formula & system & functional & remark & result \\
\hline
hydroxylated monoclinic ZrO2(-111) with 4.5 bridging OH nm⁻² & reaction O-H* + MoO2Cl2 → O-MoO2Cl* + HCl at a full inhibitor layer of acetic acid (bound by AcOH + OH* → C2H3O2* + H2O; 4.5 per nm²), less one molecule per cell,, 1.33 nm² slab cell, gas phase at 10 Pa & transition-state theory on r²SCAN+rVV10 & not checked against measurements; with estimated vibrations & lg(r_net / s⁻¹) per site, competing pathways excluded, T = 250 °C -0.2; lg(r_net / s⁻¹) per site, competing pathways excluded, T = 400 °C 2.8; lg(r_net / s⁻¹) per site, competing pathways excluded, T = 550 °C 3.1 \\
a-Si3N4 slab terminated by NH2 (4.3 nm⁻²) and NH (4.3 nm⁻²) & reaction N-H* + HfCl4 → N-HfCl3* + HCl at a full inhibitor layer of benzenethiol (bound by PhSH + NH2* → C6H5S* + NH3; 3.4 per nm²), 1.16 nm² slab cell, gas phase at 10 Pa & transition-state theory on r²SCAN+rVV10 & not checked against measurements; its edge-sharing tetrahedra may be unusually reactive; one patch of a glass that a learned potential made; the slab has a lower form; with estimated vibrations & lg(r_net / s⁻¹) per site, competing pathways excluded, T = 150 °C -17.1; lg(r_net / s⁻¹) per site, competing pathways excluded, T = 250 °C -14.2; lg(r_net / s⁻¹) per site, competing pathways excluded, T = 350 °C -12.2 \\
amorphous SiO2 with 4.1 OH per nm² & reaction O-[C3H9Si]* + RuCpEt(CO)2 → O-Ru(C5H5)(CO)2* + [C3H9Si]Et (RuCpEt(CO)2 = dicarbonyl(cyclopentadienyl)(ethyl)ruthenium) at a full inhibitor layer of (dimethylamino)trimethylsilane (bound by SiMe3(NMe2) + H* → SiC3H9* + C2H7N; 2.8 per nm²), less one molecule per cell,, 1.45 nm² cell, gas at 10 Pa & transition-state theory on ωB97M-V//r²SCAN+rVV10 & not checked against measurements; from a constrained structure, not a true saddle; one patch of a glass that a learned potential made; the final products' energy is unknown; the slab has a lower form; with estimated vibrations & lg(r_net / s⁻¹) per site, competing pathways excluded, T = 150 °C -51.4; lg(r_net / s⁻¹) per site, competing pathways excluded, T = 250 °C -41.8; lg(r_net / s⁻¹) per site, competing pathways excluded, T = 350 °C -35.3 \\
amorphous TiO2 surface bearing 4.1 OH groups per nm² & reaction MoO2(acac)2 → MoO2(acac)* + acac* (MoO2(acac)2 = bis(acetylacetonato)dioxomolybdenum), 1.46 nm² slab cell, gas phase at 10 Pa & transition-state theory on optB88-vdW//r²SCAN+rVV10 & r2SCAN+rVV10 missed its lab check on sticking probabilities; a higher saddle may lie on the way; a lower, reacted state exists; an unconfirmed saddle; an upper limit; crowded by its periodic images; one patch of a glass that a learned potential made; the product can fall back, so it assumes a further step that takes 1 s & lg(r_net / s⁻¹) per site, competing pathways excluded, T = 150 °C 2.2; lg(r_net / s⁻¹) per site, competing pathways excluded, T = 250 °C 1.5; lg(r_net / s⁻¹) per site, competing pathways excluded, T = 350 °C -1.0; lg(r_net / s⁻¹) per site, competing pathways excluded, T = 450 °C -3.3 \\
bare W(110) & reaction HfCp2Cl2 → Hf(C5H5)2Cl* + Cl* (HfCp2Cl2 = dichlorobis(cyclopentadienyl)hafnium) at a full inhibitor layer of bis(dimethylamino)dimethylsilane (bound by SiMe2(NMe2)2 → SiC4H12N* + C2H6N*; 1.3 per nm²), 1.48 nm² cell, gas at 10 Pa & transition-state theory on rev-vdW-DF2//r²SCAN+rVV10 & not checked against measurements; a product has no bond to the surface, and might desorb; its electronic state is in doubt; the inhibitors move aside, over an unknown barrier; the product can fall back, so it assumes a further step that takes 1 s; with estimated vibrations & lg(r_net / s⁻¹) per site, competing pathways excluded, T = 150 °C -22.1; lg(r_net / s⁻¹) per site, competing pathways excluded, T = 250 °C -20.7; lg(r_net / s⁻¹) per site, competing pathways excluded, T = 350 °C -19.8 \\
amorphous Al2O3 with 7.2 OH per nm² & reaction O-H* + HfCpCl3 → O-Hf(C5H5)Cl2* + HCl (HfCpCl3 = trichloro(cyclopentadienyl)hafnium), 1.11 nm² cell, gas at 10 Pa & transition-state theory on HSE06-D3(BJ)//r²SCAN+rVV10 & r2SCAN+rVV10 missed its lab check on sticking probabilities; a higher saddle may lie on the way; a lower path may exist; includes a surface proton's move; one patch of a glass that a learned potential made; other bonds change too; the slab has a lower form; with estimated vibrations & lg(r_net / s⁻¹) per site, competing pathways excluded, T = 150 °C 2.7; lg(r_net / s⁻¹) per site, competing pathways excluded, T = 250 °C 4.0; lg(r_net / s⁻¹) per site, competing pathways excluded, T = 350 °C 4.0; lg(r_net / s⁻¹) per site, competing pathways excluded, T = 450 °C 4.0 \\
clean (100)-oriented TiN surface & reaction Hf(NMe2)4 → C8H23HfN4* + H* (by C-H scission, on the surface's metal atoms; Hf(NMe2)4 = tetrakis(dimethylamido)hafnium), 1.16 nm² slab cell, gas phase at 10 Pa & transition-state theory on optB88-vdW//r²SCAN+rVV10 & r2SCAN+rVV10 missed its lab check on sticking probabilities; assumes that the H is carried off; crowded by its periodic images & lg(r_net / s⁻¹) per site, competing pathways excluded, T = 150 °C 1.7; lg(r_net / s⁻¹) per site, competing pathways excluded, T = 250 °C 3.6; lg(r_net / s⁻¹) per site, competing pathways excluded, T = 350 °C 4.0; lg(r_net / s⁻¹) per site, competing pathways excluded, T = 450 °C 4.0 \\
amorphous Ta2O5 surface bearing 4.7 OH groups per nm² & reaction O-H* + Ru(tmm)(CO)3 → O-Ru(CO)3(tmm·H)* (Ru(tmm)(CO)3 = tricarbonyl(trimethylenemethane)ruthenium) at a full inhibitor layer of trimethoxy(propyl)silane (bound by Si(nPr)(OMe)3 + H* → SiC5H13O2* + CH4O; 1.6 per nm²), less one molecule per cell,, 1.27 nm² slab cell, gas phase at 10 Pa & transition-state theory on r²SCAN+rVV10 & not checked against measurements; one patch of a glass that a learned potential made; the product can fall back, so it assumes a further step that takes 1 s; the slab has a lower form; with estimated vibrations & lg(r_net / s⁻¹) per site, competing pathways excluded, T = 150 °C -6.2; lg(r_net / s⁻¹) per site, competing pathways excluded, T = 250 °C -5.9; lg(r_net / s⁻¹) per site, competing pathways excluded, T = 350 °C -7.2 \\
amorphous MoO3 with 4.1 OH per nm² (a model of molybdenum's native oxide) & reaction BuPO3H2 → O2P(OH)Bu* + H* (by O-H scission; BuPO3H2 = butylphosphonic acid), 1.46 nm² cell, gas at 10 Pa & transition-state theory on rev-vdW-DF2//r²SCAN+rVV10 & this method missed its lab check on sticking probabilities; a higher saddle may lie on the way; no saddle was found; one patch of a glass that a learned potential made; the path is probably at a poor site; the product can fall back, so it assumes a further step that takes 1 s & lg(r_net / s⁻¹) per site, competing pathways excluded, T = 150 °C -6.0; lg(r_net / s⁻¹) per site, competing pathways excluded, T = 250 °C -5.6; lg(r_net / s⁻¹) per site, competing pathways excluded, T = 350 °C -7.4; lg(r_net / s⁻¹) per site, competing pathways excluded, T = 450 °C -8.7 \\
clean Ru(0001) surface & reaction Hf(NEtMe)4 → C12H31HfN4* + H* (by C-H scission; Hf(NEtMe)4 = tetrakis(ethylmethylamido)hafnium) at a full inhibitor layer of butylphosphonic acid (bound by BuPO3H2 → PC4H10O3* + ½ H2; 5.7 per nm²), 1.57 nm² slab cell, gas phase at 10 Pa & transition-state theory on r²SCAN+rVV10 & not checked against measurements; a structure isn't fully relaxed; a surface atom is drawn up, over an unknown barrier; from a constrained structure, not a true saddle; its electronic state is in doubt; the final products' energy is unknown; the inhibitors move aside, over an unknown barrier; the reference layer relaxed to a lower form; with estimated vibrations & lg(r_net / s⁻¹) per site, competing pathways excluded, T = 150 °C -102.9; lg(r_net / s⁻¹) per site, competing pathways excluded, T = 250 °C -84.6; lg(r_net / s⁻¹) per site, competing pathways excluded, T = 350 °C -72.1 \\
amorphous HfO2 surface bearing 6.7 OH groups per nm² & reaction O-H* + MoO2Cl2 → O-MoO2Cl* + HCl at a full inhibitor layer of aniline (bound by aniline + OH* → C6H6N* + H2O; 4.2 per nm²), 1.19 nm² slab cell, gas phase at 10 Pa & transition-state theory on HSE06-D3(BJ)//r²SCAN+rVV10 & not checked against measurements; an unconfirmed saddle; one patch of a glass that a learned potential made; with estimated vibrations & lg(r_net / s⁻¹) per site, competing pathways excluded, T = 250 °C -4.0; lg(r_net / s⁻¹) per site, competing pathways excluded, T = 400 °C -3.5; lg(r_net / s⁻¹) per site, competing pathways excluded, T = 550 °C -3.2 \\
clean Mo(110) surface & reaction Mo(PhEt)2 → C16H19Mo* + H* (by C-H scission; Mo(PhEt)2 = bis(ethylbenzene)molybdenum) at a full inhibitor layer of butanal (bound by butanal → C4H7O* + ½ H2; 5.9 per nm²), less one molecule per cell,, 1.54 nm² slab cell, gas phase at 10 Pa & transition-state theory on r²SCAN+rVV10 & not checked against measurements; assumes that the H is carried off; with estimated vibrations & lg(r_net / s⁻¹) per site, competing pathways excluded, T = 150 °C -13.9; lg(r_net / s⁻¹) per site, competing pathways excluded, T = 250 °C -11.7; lg(r_net / s⁻¹) per site, competing pathways excluded, T = 350 °C -10.1 \\
wurtzite CoO(0001) with 5.7 bridging OH per nm² (a model of cobalt's native oxide) & reaction RuCp2 → Ru(C5H5)* + C5H5* (RuCp2 = bis(cyclopentadienyl)ruthenium), 1.40 nm² cell, gas at 10 Pa & transition-state theory on rev-vdW-DF2//r²SCAN+rVV10 & this method missed its lab check on sticking probabilities; a lower path may exist; the product can fall back, so it assumes a further step that takes 1 s; the saddle covers only part of the step; this method nearly closes the oxide's gap; with estimated vibrations & lg(r_net / s⁻¹) per site, competing pathways excluded, T = 150 °C -21.7; lg(r_net / s⁻¹) per site, competing pathways excluded, T = 250 °C -20.1; lg(r_net / s⁻¹) per site, competing pathways excluded, T = 350 °C -19.0; lg(r_net / s⁻¹) per site, competing pathways excluded, T = 450 °C -18.1 \\
clean Cu(111) surface & reaction HfCl4 → HfCl3* + Cl* at a full inhibitor layer of ethanethiol (bound by EtSH → C2H5S* + ½ H2; 6.1 per nm²), 1.48 nm² slab cell, gas phase at 10 Pa & transition-state theory on r²SCAN+rVV10 & not checked against measurements; a product has no bond to the surface, and might desorb; from a constrained structure, not a true saddle; includes a rearrangement of the surface; the inhibitors move aside, over an unknown barrier; the product can fall back, so it assumes a further step that takes 1 s; with estimated vibrations & lg(r_net / s⁻¹) per site, competing pathways excluded, T = 150 °C -13.5; lg(r_net / s⁻¹) per site, competing pathways excluded, T = 250 °C -13.3; lg(r_net / s⁻¹) per site, competing pathways excluded, T = 350 °C -13.1 \\
clean Co(0001) surface & reaction MoO2Cl2 → MoOCl2* + O* at a full inhibitor layer of acetylacetone (enol) (bound by Hacac → C5H7O2* + ½ H2; 2.7 per nm²), less one molecule per cell,, 1.47 nm² slab cell, gas phase at 10 Pa & transition-state theory on r²SCAN+rVV10 & not checked against measurements; from a constrained structure, not a true saddle; the product can fall back, so it assumes a further step that takes 1 s; with estimated vibrations & lg(r_net / s⁻¹) per site, competing pathways excluded, T = 250 °C -4.3; lg(r_net / s⁻¹) per site, competing pathways excluded, T = 400 °C -3.4; lg(r_net / s⁻¹) per site, competing pathways excluded, T = 550 °C -2.8 \\
Si(100)-(2×1), with one Cl on each dimer atom & reaction GeCl4 → GeCl3* + Cl* (opening one of the surface's Si-Si bonds), 1.18 nm² cell, gas at 10 Pa & transition-state theory on rev-vdW-DF2//r²SCAN+rVV10 & this method missed its lab check on sticking probabilities; a higher saddle may lie on the way; its electronic state is in doubt; the product can fall back, so it assumes a further step that takes 1 s; the saddle covers only part of the step & lg(r_net / s⁻¹) per site, competing pathways excluded, T = 150 °C -27.3; lg(r_net / s⁻¹) per site, competing pathways excluded, T = 250 °C -24.5; lg(r_net / s⁻¹) per site, competing pathways excluded, T = 350 °C -22.6; lg(r_net / s⁻¹) per site, competing pathways excluded, T = 450 °C -21.2 \\